First-principles data

crystal & case & theory & remark & result \\
\hline
NH$_3$* → NH$_2$* + H* on Rh(111) precovered with 7.0 Cl/nm² & 1.01 nm² surface supercell & r2SCAN+rVV10//rev-vdW-DF2 & not checked against measurements; the slab's lower magnetic state isn't used & surface reaction energy ΔE, each adsorbate in its own cell 0.99 eV \\
Sn(NMe2)4 adsorbed on bare C54-TiSi2(001) & not dissociated, surface concentration 0.64E14 cm-2 & r2SCAN+rVV10 & partly dissociated, with a bond stretched by over 18%; the thin slab distorts; the surface is metastable, as it has a lower form; at best metastable, as a reacted form is lower in r2SCAN+rVV10 & Q$_{Bader}$(adsorbate), net -0.67 e; work function change upon adsorption -0.26 eV \\